Computed values

| compound | theory | remark | energy relative to the R3m structure [meV/atom] |
|---|---|---|---|
| 3C-CSi | BLYP | doubtful: it includes the strain energy of another functional's geometry | -0.93 |